Computed values

## alpha-quartz SiO₂, F-H pair (Fᵢ–Hᵢ), charge -1, spin 1/2, about C1 symmetry, nucleus: O with 2 Si at 1.61 Å, 2.31 Å from the atom with the most spin
HSE06 results
remark: this charge is never the stable one
¹⁷O A-tensor eigenvalue of smallest magnitude: -25.3 MHz
¹⁷O HFC principal value A_ii (second largest in magnitude): -25.4 MHz
¹⁷O principal hyperfine coupling constant (largest in magnitude): -38.8 MHz
core contribution to the ¹⁷O Fermi contact term: 2.89 MHz

## the gas-phase reaction CH3C(O)OH + SiH(OSiH3)3 → H2 + Si(OSiH3)3(OC(O)(CH3)), second reactant: a molecular model of a hydride; surface modeled: silica
PBE0-D3(BJ)//ωB97X-D3(BJ) results
remark: not checked against measurements
ΔH‡ (298 K, singlet path, vs. separated reactants): 67.1 kJ/mol

## Sc vacancy on CrB-structured ScSi(110) with Si termination, non-reconstructed surface, lowest-γ termination
PBEsol results
remark: the same calculation in r2SCAN missed its lab check on pure metals' adatoms; its lowest form is 2 × Si vacancy plus Sc vacancy plus 2 × Si adatom; a lower path may exist; a lower form of the defect may exist; this ideal face wouldn't be stable in equilibrium
E‡ for migration at right angles to [001], relative to the unreconstructed defect configuration: 5.54 eV

## reaction Al(hfac)(CH3)* → Al(hfac)* + CH3* on Rh(111), hfac: hexafluoroacetylacetonate
optB88-vdW//rev-vdW-DF2 results
remark: this method puts whole depositions too far uphill
reaction energy for separately adsorbed reactants and products: 0.61 eV

## amorphous-phase In₂O₃, In atom (bonded to 6 O; 3.56 Å from the defect) at an O vacancy holding two H (charge +2; as one H on metal and a hydroxyl; the missing O was bonded to 4 In; nearest metals In at 1.9 Å, In at 2.2 Å, In at 2.3 Å, In at 2.5 Å and In at 3.7 Å)
r2SCAN results
remark: such values missed their lab check, which had only other elements; a learned potential made the glass
QCC C_Q for In-115: 141 MHz
η_Q: 0.38

## gaseous C2F5I⁺, doublet, cation of: pentafluoroiodoethane
ωB97X-D3(BJ) results
ZPVE: 0.722 eV
lowest harmonic frequency: 41 cm^-1
highest normal-mode frequency (harmonic): 1366 cm^-1

## elementary step SiH(CH₃)₃* + * → SiH(CH₃)₂* + CH₃* on Ni(111)
harmonic transition-state theory on optB88-vdW//rev-vdW-DF2 results
remark: the same calculation in rev-vdW-DF2 missed its lab check on barriers; it probably has a faster way to split
log10 of the forward rate constant in s⁻¹ at 200 °C: -2.2
log10 of the forward rate constant in s⁻¹ at 300 °C: 0.1
log10 of the forward rate constant in s⁻¹ at 400 °C: 1.7
lg(k_rev/s⁻¹) at 300 °C, site-normalised, unit coverages: -6.2
log10 of the reaction probability per incident gas molecule at 300 °C: -10.5

## adsorbate-free Cu(111), S atom (bonded to 2 O, and to Cu of the surface) of intact adsorbed SO2, surface concentration Γ = 1.14 nm⁻²
r²SCAN ΔSCF on r²SCAN+rVV10 geometries results
remark: not checked against measurements
sulfur 2p3/2 core-electron binding energy shift (ΔCEBE) from S bonded to 2 O in gaseous SO₂, after addition of the work function of the surface without adsorbate: -5.90 eV
initial-state component of the S 2p3/2 XPS chemical shift with respect to S coordinated by 2 O in gaseous SO₂, after addition of the adsorbate-free substrate's work function: -1.13 eV
screening contribution to the S 2p3/2 binding energy shift with respect to S bound to 2 O in gaseous SO₂, with the work function of the adsorbate-free surface added: -4.77 eV

## dual cation-doped m-HfO₂ (P21/c) with La on 12.5% and Ge on 6.25% of cation sites and charge-compensating vacancies on 3.12% of O sites, σ = 0, single SQS configuration, Hf₂₆La₄Ge₂O₆₂
PBEsol results
remark: not checked against measurements; the monoclinic phase is strongly distorted
shortest cell edge in the pseudocubic setting: 5.150 Å
intermediate-length cell edge in the pseudocubic setting: 5.171 Å
longest edge of the pseudocubic cell: 5.346 Å

## Mg₃Pt₂Al (Fd3̄m), geometry optimized at the r²SCAN level
HSE06 + Boltzmann transport with a constant mean free path results
remark: the same calculation in r2SCAN missed its lab check
effective carrier density derived from the magnitude of the averaged Hall coefficient at 295 K: 23.0 ×10²² cm⁻³
Hall mobility per nanometre of carrier mean free path (T = 295 K): 0.148 cm² V⁻¹ s⁻¹

## interstitial O in amorphous InGaZnO4 of low density (5.53 g/cm³), at a site where it rests at charge 0 as a peroxide ion, with O bonded to Ga at 1.86 Å, and O bonded to Zn at 2.12 Å, Zn at 2.14 Å, In at 2.22 Å
HSE06 results
remark: a learned potential made the glass; not checked against measurements, and a related check on crystals missed; one site in one model
transition level (0/2−) above E_v: 1.95 eV

## Al₂O₃(0001) (α phase, clean surface), C atom (bonded to 3 H and C; one of 4 alike) of intact adsorbed Hf(NEtMe)4, surface concentration Γ = 0.73 nm⁻²
r²SCAN+rVV10 results
d_C-H: 1.09 Å
C-C bond distance: 1.53 Å
vertical distance above the highest heavy atom of the adsorbate-free surface: 2.9 Å